DFT results

- monoclinic RuPrSi₂ in P2₁/m, No. 11: vdW-DF2 net magnetic moment μ 0.56 μB/atom
- monoclinic VH₄O₂I₂ in C2/m, No. 12: AM05 net magnetic moment μ 0.33 μB/atom
- trigonal Cu₇Ni₂(101̄0) surface in P3̄1m, No. 162, 3.7 Å film: HSE net magnetic moment μ 0.22 μB/atom
- RuNi3Cu2 in P3m1: HISS net magnetic moment μ 0.65 μB/atom